1. Ba2AcMoO6 (P21/c): r²SCAN+U magnetization 0.070 T
2. Cu2ZnMnS4 (I-42m): r2SCAN meta-GGA magnetization 0.24 T, Fermi-level spin polarization 100 %
3. trigonal KNiRhBr6 (#149): r²SCAN+U+rVV10 magnetization 0.088 T
4. orthorhombic NpV2PoO8 (#44): r2SCAN meta-GGA magnetization 0.34 T
5. monoclinic Cu5PuBr12 (#12): r²SCAN+rVV10 magnetization 0.075 T, Fermi-level spin polarization 97 %
6. rhombohedral K3PuBr6 (#148): r²SCAN+U magnetization 0.14 T
7. hexagonal rubidium copper trichloride (#194): r²SCAN+rVV10 magnetization 0.098 T, Fermi-level spin polarization -100 %
8. monoclinic KMgCrTe3 (#11): r²SCAN+rVV10 magnetization 0.19 T